First-principles data

compound, space group, system, functional, remark, result
CeF₆²⁻ (aq), -, singlet octahedral complex, ωB97M-V/SMD//B3LYP-D4 with no outer waters, -, orbital energy of the HOMO -11.858 eV; LUMO eigenvalue (state may have diffuse character) -0.401 eV; continuum solvation energy -788.1 kJ/mol; magnitude of the dipole moment with the center of mass as origin 0.03 D
TiF₄, #62, -, rev-vdW-DF2, has imaginary modes, volume per atom 14.3 Å³/atom
amorphous indium gallium oxide with an atomic In:Ga ratio of 3:1, -, "O atom (bonded to 3 In at 2.02 to 2.21 Å), pristine structure from quench run 1", r2SCAN with semicore states, such values missed their lab check; a learned potential made the glass, nuclear quadrupole coupling constant C_Q of ¹⁷O 5.09 MHz
α-cristobalite SiO₂(101) with 4.9 Q³ silanols/nm², -, "N atom (in C12H34N4Zr; bonded to H, 2 C and Zr) of reacted Zr(NEtMe)4 (turned into C12H34N4Zr (with H2 from the slab, on O)), adsorbed at a surface density of 0.61 × 10¹⁴ per cm²", r2SCAN on r2SCAN+rVV10 geometries, other products may be lower, "ground-state Bader charge of N -1.19 e; net Bader charge of the core-ionized nitrogen atom, core-hole charge included -1.23 e; extra electrons in the adsorbate's Bader volumes with the core hole relative to the ground state (overestimate of charge transfer) 0.08"
wurtzite CoO(0001) with 5.7 bridging OH per nm² (a model of cobalt's native oxide), -, "reaction MoCl5 → MoCl4* + Cl* at a full inhibitor layer of aniline (bound by aniline + OH* → C6H6N* + H2O; 3.6 per nm²), 1.40 nm² cell", rev-vdW-DF2//r2SCAN+rVV10, not checked against measurements; its electronic state is in doubt; the top may be a constrained point on the way into the layer; this method nearly closes the oxide's gap, "ETS − E(separated reactants) -0.99 eV; ΔETS = ETS(with inhibitor) − ETS(without inhibitor), best site on each surface 2.74 eV"
Al impurity replacing Hf at the 180° DW on (100) in the polar o-phase (Pca2_1) of HfO₂, -, "same tetragonal distortion in both domains, no polar-layer offset, q = -1, defect at nonpolar parent coordinates (0.5, 0, 0.5), 51 Å² of DW per defect", r2SCAN+rVV10, "not checked against measurements; uncorrected for its images' field, which can attract the wall", abs(ΔE) between the two domains 0.003 eV
InGaZnO4, P2/m, "Al on Ga's site next to interstitial O, with its cations ordered, in its lowest form at each charge", DD-r2SCAN, not checked against measurements, "(+/0) thermodynamic transition level above the valence band edge 1.25 eV; dε(+1/0)/dP, referenced to the VBM -21 meV/GPa; d[EC − ε(+1/0)]/dP 44 meV/GPa"
m-HfO₂, -, "Oᵢ-Oᵢ pair, q = +2", DFT (r2SCAN), -, "QTAIM charge of a single O atom 0.4 Å away from the defect centre -0.70 e; Bader charge of one O atom 1.9 Å from the defect center (lower value of the 2 types at that distance) -0.69 e; Bader charge on a single O atom at 1.9 Å from the defect centre, the higher of 2 distinct values there -0.17 e; average Bader charge of 2 Hf atoms 2.2 Å from the defect center 2.64 e; QTAIM charge of a single Hf atom 2.3 Å away from the defect centre 2.66 e; QTAIM charge of a single O atom 2.6 Å away from the defect centre -1.35 e"
CH₃CH₂CH on the (211) surface of iridium, -, -, rev-vdW-DF2, this method missed its lab check, E_form using CH₄ gas and H₂ gas as references 1.07 eV
gas-phase ion-pair process e⁻ + GeF(NH₂)₂ → GeF(NH₂)⁺ + NH₂⁻ + e⁻, -, -, ωB97M-V//ωB97X-D3(BJ), not checked against measurements, thermochemical threshold at 0 K 10.25 eV
gas-phase reaction SiH3(OSiH3) → SiH3 + OSiH3, -, -, PBE0-D3(BJ), not checked against measurements, bond dissociation enthalpy at 298 K 505.8 kJ/mol; ΔS_rxn at 298 K and 1 bar 153 J/(mol K)
TiO₂ in the rutile structure with Al on 2 of the Ti sites and 1 O site left vacant in 8 formula units, -, "lowest arrangement found, (101) film at 0% biaxial strain, space group Cm, the ideal rutile cell's axes", DFT (LDA), not checked against measurements; undoped rutile TiO2 comes out much too soft; includes local shifts around the defects, site-averaged Ti polar displacement δa 0.033 angstrom; avg. Ti polar shift ∥ b 0.033 angstrom; mean Ti polar displacement along the c axis 0.041 angstrom; ionic dipole moment per unit volume from formal charges 11.5 μC/cm2
cyclo[C(CC)CCC(CH₂)CHCH](ads) + O(ads) → cyclo[C(CC)CCC(CH)CHCH](ads) + OH(ads) on Ru(10-15), -, -, rev-vdW-DF2, not checked against measurements, reaction energy for separately adsorbed reactants and products 0.66 eV
rock-salt Al₀.₇₅Sc₀.₂₅N with 6.25% of the cations replaced by Mg and 2.08% of the N atoms removed for charge neutrality, -, "zero stress, one Al₃₃Sc₁₂Mg₃N₄₇ special quasirandom structure (SQS)", r2SCAN+rVV10, this method missed its lab check, ΔE vs. wurtzite (B4) 106.1 meV per formula unit
bare W(110), -, "one impact of a neutral 50 eV Ar atom, incident along the normal, on a line that passes 0.87 Å from W at the top and 0.84 Å from W 2.1 Å below the top, slab at 0 K", r2SCAN molecular dynamics, "one trajectory, not a mean", "maximum Ar penetration depth (measured from the highest target atom, negative above it) -0.75 angstrom; projectile–W d_min over the whole run 1.44 angstrom; largest recoil energy imparted to any one tungsten atom of the target 12.88 eV"
HfSiO₄, #141, "Si(Hf), charge -1, spin 1/2, about C1 symmetry, nucleus: O with 2 Si at 1.67 to 1.78 Å and 1 Hf at 2.22 Å, 1.78 Å from the atom with the most spin", hybrid DFT (HSE06), -, p-orbital spin population in the atom's PAW sphere 0.025 electrons